DFT results

compound; system; theory; result
corundum (Al2O3); osmium incorporated on the aluminum sublattice (Os(Al)), charge 0, spin 1/2, about C3 symmetry, nucleus: Al with 6 O at 1.84 to 2.03 Å, 2.69 Å from the atom with the most spin; PBEsol on HSE06 geometries; "²⁷Al nuclear quadrupole coupling constant (NQCC) 4.50 MHz; atomic spin population (Voronoi partitioning) 0.005 electrons"
AlN; lithium-sulfur pair (Li(Al)–S(N)), charge 0, spin 1/2, about Cs symmetry, nucleus: Al with 4 N at 1.89 to 1.90 Å, 2.82 Å from the atom with the most spin; HSE06; "²⁷Al nuclear quadrupole coupling constant (NQCC) 1.56 MHz; quadrupolar asymmetry parameter η_Q 0.15; atomic spin population (Voronoi partitioning) -0.003 electrons; N_s↑ − N_s↓ in the atom's PAW sphere 0.001 electrons; net p-electron spin within the atom's projector augmented-wave sphere -0.002 electrons; d-orbital spin population in the atom's PAW sphere -0.001 electrons"